DFT results

Within rSCAN, In9Al2GaN12 [No. 157] (remark: doubtful: it includes the strain energy of another functional's geometry) is found to have an E_mix (ref. In3AlN4 and In3GaN4, both P3m1) of -1.158 meV/atom.